{"formula": "KLaHf2O6", "sg": "Pmm2", "xc": "MACE-MPA-0+D3(BJ) (machine-learned potential)", "volume [Å³ per atom]": 14}
{"formula": "intermetallic IrCu3", "sg": "No. 65", "case": "at p = 8 GPa", "xc": "DFT (PBEsol)", "volume [Å³ per atom]": 12}